Calculated properties

1. W(110) with 3.5 F per nm² on its terrace, etch step *WOF2 + *F → WOF3(g) (the W is an adatom, and takes F from the terrace), 1.13 nm² cell: r2SCAN+rVV10 r(W-F) at the TS, bond formed 2.74 Å, r‡(W-F), shorter of two cleaved bonds 2.48 Å, W-F distance at the transition state, a bond that the reaction breaks, longer of two 4.15 Å, lower bound on the magnitude of the transition-state imaginary frequency 212 1/cm